Relaxed structures from a DFT study of O on P's site next to a vacancy of Ga in GaP (F-43m)

They can include metastable forms, forms that only their symmetry keeps from distorting, and reference structures, such as a clean host or a free molecule. Many lattices were held, and may come from another functional. Learned potentials proposed many of the starting structures, and made any amorphous part.

A supercell with the defect (107 Ga, 1 O and 107 P atoms, net moment 2 μB), relaxed in HSE06:
215
Lattice="0 0 16.3558 0 16.3559 0 -16.3559 0 0" pbc="T T T"
Ga -13.69 2.666 0.012
Ga -8.191 2.733 0
Ga -10.925 5.442 0.008
Ga -5.459 5.466 0
Ga -0.004 5.452 0.005
Ga -13.637 8.19 0.011
Ga -8.168 8.199 0.008
Ga -2.718 8.187 0.008
Ga -10.916 10.911 0.011
Ga -5.392 10.964 0.012
Ga -8.178 13.634 0.005
Ga -10.912 16.348 0.008
Ga -16.346 10.961 0.072
Ga -13.686 13.621 0.071
Ga -2.64 13.862 0.086
Ga -0.231 16.27 0.086
O -1.672 15.302 1.055
P -4.09 1.364 1.324
P -15.086 1.269 1.369
P -9.545 1.359 1.362
P -12.301 4.054 1.358
P -6.811 4.085 1.358
P -1.367 4.083 1.359
P -14.994 6.813 1.366
P -9.54 6.815 1.361
P -4.085 6.82 1.363
P -12.271 9.545 1.375
P -1.355 9.544 1.37
P -6.78 9.575 1.358
P -9.539 12.268 1.366
P -3.995 12.36 1.368
P -12.271 14.985 1.371
P -6.809 14.997 1.358
P -15.036 12.311 1.491
Ga -2.641 16.271 2.495
Ga -10.924 2.706 2.724
Ga -5.442 2.717 2.719
Ga -0.003 2.714 2.723
Ga -13.633 5.443 2.726
Ga -8.174 5.448 2.724
Ga -2.721 5.452 2.722
Ga -16.347 8.181 2.734
Ga -10.902 8.177 2.732
Ga -5.432 8.198 2.724
Ga -13.639 10.913 2.749
Ga -8.169 10.907 2.726
Ga -2.655 10.96 2.734
Ga -10.907 13.621 2.734
Ga -5.44 13.633 2.723
Ga -13.687 16.284 2.735
Ga -8.178 16.351 2.722
P -1.356 1.27 3.996
P -1.236 12.309 4.047
P -15.037 14.863 4.044
P -3.995 14.987 3.996
P -12.299 1.33 4.077
P -6.802 1.353 4.078
P -14.997 4.078 4.085
P -9.543 4.073 4.082
P -4.079 4.076 4.078
P -12.261 6.801 4.09
P -6.799 6.818 4.082
P -1.36 6.813 4.088
P -14.976 9.522 4.106
P -9.527 9.535 4.09
P -4.057 9.573 4.077
P -12.248 12.25 4.106
P -6.804 12.271 4.085
P -9.539 14.99 4.088
Ga -13.636 2.709 5.446
Ga -8.172 2.714 5.444
Ga -2.713 2.666 5.392
Ga -5.44 5.446 5.444
Ga -0.001 5.443 5.448
Ga -2.715 8.189 5.444
Ga -16.333 10.912 5.444
Ga -5.435 10.91 5.446
Ga -13.639 13.608 5.443
Ga -8.169 13.63 5.449
Ga -2.654 13.621 5.396
Ga -16.346 16.284 5.394
Ga -10.916 16.345 5.444
Ga -5.392 16.344 5.392
Ga -10.899 5.439 5.452
Ga -13.619 8.161 5.462
Ga -8.165 8.173 5.452
Ga -10.887 10.894 5.462
P -15.005 1.33 6.783
P -9.544 1.354 6.805
P -4.076 1.35 6.796
P -12.27 4.075 6.812
P -6.812 4.086 6.805
P -1.367 4.054 6.781
P -14.992 6.801 6.821
P -9.536 6.81 6.814
P -4.08 6.819 6.805
P -12.258 9.532 6.824
P -6.802 9.544 6.812
P -1.351 9.544 6.811
P -14.975 12.25 6.834
P -9.527 12.266 6.821
P -4.057 12.279 6.783
P -12.271 14.981 6.811
P -6.78 14.997 6.781
P -1.354 14.985 6.811
Ga -10.905 2.716 8.176
Ga -5.446 2.72 8.16
Ga -0.002 2.705 8.157
Ga -13.63 5.439 8.183
Ga -8.174 5.448 8.175
Ga -2.718 5.442 8.157
Ga -16.35 8.176 8.18
Ga -10.897 8.171 8.185
Ga -5.442 8.18 8.176
Ga -13.619 10.893 8.195
Ga -8.165 10.904 8.183
Ga -2.715 10.912 8.166
Ga -16.347 13.621 8.175
Ga -10.902 13.624 8.179
Ga -5.432 13.632 8.158
Ga -13.637 16.345 8.166
Ga -8.168 16.348 8.157
Ga -2.718 16.348 8.169
P -12.277 1.354 9.537
P -6.819 1.363 9.526
P -1.363 1.359 9.536
P -15 4.073 9.538
P -9.545 4.087 9.537
P -4.089 4.092 9.527
P -12.268 6.81 9.546
P -6.814 6.819 9.536
P -1.365 6.815 9.541
P -9.536 9.542 9.546
P -4.08 9.551 9.537
P -6.799 12.274 9.538
P -1.36 12.268 9.543
P -14.994 14.99 9.543
P -9.54 14.995 9.541
P -4.085 14.993 9.536
P -14.992 9.535 9.555
P -12.261 12.266 9.554
Ga -5.459 0 10.89
Ga -13.637 2.714 10.91
Ga -8.184 2.723 10.898
Ga -2.726 2.732 10.89
Ga -10.906 5.448 10.908
Ga -0.002 5.448 10.907
Ga -5.45 5.458 10.898
Ga -13.63 8.173 10.917
Ga -8.174 8.18 10.908
Ga -2.718 8.199 10.914
Ga -10.899 10.903 10.916
Ga -5.44 10.911 10.91
Ga -0.001 10.907 10.913
Ga -13.633 13.63 10.913
Ga -8.174 13.632 10.907
Ga -2.721 13.634 10.904
Ga -10.925 16.348 10.914
Ga -0.004 16.351 10.904
P -4.106 1.379 12.243
P -15.004 1.353 12.279
P -9.555 1.363 12.264
P -12.276 4.086 12.269
P -6.824 4.098 12.257
P -1.368 4.085 12.271
P -15 6.817 12.282
P -9.545 6.819 12.268
P -4.089 6.829 12.263
P -12.27 9.544 12.28
P -6.812 9.55 12.27
P -1.367 9.575 12.302
P -14.997 12.271 12.278
P -9.543 12.274 12.282
P -4.079 12.278 12.279
P -12.301 14.997 12.302
P -6.811 14.998 12.271
P -1.367 14.997 12.273
Ga -8.191 0 13.623
Ga -2.749 0.023 13.603
Ga -10.922 2.72 13.636
Ga -5.463 2.737 13.619
Ga -0.007 2.716 13.639
Ga -13.637 5.446 13.642
Ga -8.184 5.458 13.632
Ga -2.726 5.466 13.624
Ga -10.905 8.179 13.64
Ga -5.446 8.196 13.636
Ga -13.636 10.91 13.647
Ga -8.172 10.911 13.642
Ga -10.924 13.632 13.65
Ga -5.442 13.637 13.639
Ga -0.003 13.632 13.642
Ga -0.002 8.198 13.65
Ga -2.714 10.964 13.69
Ga -13.69 16.344 13.69
P -12.285 1.35 15.006
P -6.839 1.379 14.977
P -1.402 1.364 14.991
P -15.004 4.076 15.003
P -9.555 4.092 14.993
P -4.106 4.113 14.977
P -12.277 6.819 15.001
P -6.819 6.83 14.993
P -1.363 6.82 14.997
P -15.005 9.573 15.025
P -9.544 9.551 15.002
P -4.076 9.559 15.005
P -12.299 12.279 15.025
P -6.802 12.278 15.003
P -9.545 14.993 14.997
P -4.09 15.032 14.991
P -1.357 12.36 15.086
P -15.086 14.987 15.086
Ga -5.479 0.023 16.333
Ga -2.749 2.753 16.333
